DFT (PBEsol) run on Ba₄O₃ (space group P-43m), biaxially strained by +3.6% in the (111) plane, cell otherwise fixed (remark: without LO-TO splitting) finished: ω_max(Γ) = 308 1/cm